Calculated properties

- Fe2MoSi in P4/mmm: r²SCAN magnetic moment per atom 0.00 Bohr magnetons per atom
- ZnNpF6 in Fm-3m: r²SCAN magnetic moment per atom 0.38 Bohr magnetons per atom
- monoclinic Ce1 K3 Te6 U2 in C2/m, No. 12: r2SCAN+rVV10 magnetic moment per atom 0.00 Bohr magnetons per atom
- orthorhombic Co3 Zn1 Zr8 in C222, No. 21: r²SCAN magnetic moment per atom 0.05 Bohr magnetons per atom
- orthorhombic Cr1 Mo1 V2 in Imm2, No. 44: r²SCAN magnetic moment per atom 0.04 Bohr magnetons per atom
- rhombohedral Ca4 N8 Pu1 Th3 in R-3m, No. 166: r²SCAN magnetic moment per atom 0.25 Bohr magnetons per atom
- hexagonal Al3 Ni1 Y8 in P6_3mc, No. 186: r²SCAN magnetic moment per atom 0.00 Bohr magnetons per atom
- Zr6CoNi in Amm2: r²SCAN magnetic moment per atom 0.00 Bohr magnetons per atom
- rhombohedral Co4 Ga3 Sn1 in R-3m, No. 166: r²SCAN magnetic moment per atom 0.00 Bohr magnetons per atom
- Ag2RuF8 in C2/m: r²SCAN magnetic moment per atom 0.00 Bohr magnetons per atom
- Cr3RhB3 in Cmcm: r²SCAN magnetic moment per atom 0.00 Bohr magnetons per atom
- AuTcBr6 in C2/m: r2SCAN+rVV10 magnetic moment per atom 0.00 Bohr magnetons per atom
- C10H16CdN6NiO2 in C2/c: r2SCAN+rVV10 magnetic moment per atom 0.00 Bohr magnetons per atom
- Mn2FeSi in I4/mmm: r²SCAN magnetic moment per atom 0.33 Bohr magnetons per atom
- cubic Cs1 O3 U1 in Pm-3m, No. 221: r2SCAN+U magnetic moment per atom 0.00 Bohr magnetons per atom
- tetragonal Rh2 Ta1 Ti1 in P4/mmm, No. 123: r²SCAN magnetic moment per atom 0.00 Bohr magnetons per atom
- hexagonal Al1 Ni1 S7 Y3 in P6_3, No. 173: r²SCAN magnetic moment per atom 0.00 Bohr magnetons per atom
- monoclinic Na2 O9 Sr1 V3 in P2_1/c, No. 14: r2SCAN+U magnetic moment per atom 0.00 Bohr magnetons per atom
- rhombohedral Br6 Cd1 Mn1 Tl2 in R-3, No. 148: r2SCAN+U+rVV10 magnetic moment per atom 0.00 Bohr magnetons per atom
- tetragonal Al4 Fe1 Ni3 in P4/mmm, No. 123: r²SCAN magnetic moment per atom 0.00 Bohr magnetons per atom
- monoclinic Mg1 Mn1 S4 Sc1 in C2/c, No. 15: r²SCAN magnetic moment per atom 0.00 Bohr magnetons per atom
- VRuP in Pnma: r²SCAN magnetic moment per atom 0.00 Bohr magnetons per atom
- Ru4PtGa5 in P4/mmm: r²SCAN magnetic moment per atom 0.03 Bohr magnetons per atom
- rhombohedral Cr2 Fe3 Ge2 in R3m, No. 160: r²SCAN magnetic moment per atom 1.13 Bohr magnetons per atom
- orthorhombic Co1 Fe2 Ir3 in Cmmm, No. 65: r²SCAN magnetic moment per atom 0.00 Bohr magnetons per atom
- AgPuBr6 in C2/m: r2SCAN+rVV10 magnetic moment per atom 0.00 Bohr magnetons per atom
- C14H28MnN6O4S2 in P-1: r2SCAN+rVV10 magnetic moment per atom 0.09 Bohr magnetons per atom
- Rb3Ag2CeBr9 in C2/m: r2SCAN+rVV10 magnetic moment per atom 0.06 Bohr magnetons per atom
- monoclinic Cr1 Se6 Sn2 Tl3 in C2/m, No. 12: r2SCAN+rVV10 magnetic moment per atom 0.17 Bohr magnetons per atom
- HgCrSbCl6 in P312: r2SCAN+U+rVV10 magnetic moment per atom 0.00 Bohr magnetons per atom
- tetragonal Li4 Pa1 S5 in I4/m, No. 87: r²SCAN magnetic moment per atom 0.10 Bohr magnetons per atom
- tetragonal Ag2 La1 Sc3 in P4/mmm, No. 123: r²SCAN magnetic moment per atom 0.00 Bohr magnetons per atom